Computed values

With HSE06, we obtain for a cobalt-on-aluminum substitution in wurtzite aluminum nitride (P63mc) (charge 0, spin 2, about Cs symmetry, nucleus: Al with 4 N at 1.88 to 1.90 Å, 3.12 Å from the atom with the most spin, mean of 2 alike) an aluminum-27 nuclear quadrupole coupling eQV_zz/h of 1.44 MHz, an electric field gradient asymmetry parameter of 0.66, a ∫(ρ↑ − ρ↓) dV over the atom's Voronoi cell of 0.008 electrons, a l = 0 projected spin population in the atom's PAW sphere of 0.001 electrons, a p-projected spin magnetization within the atom's PAW sphere of 0.002 electrons and an atomic d spin population ρ_d (PAW sphere) of 0.003 electrons.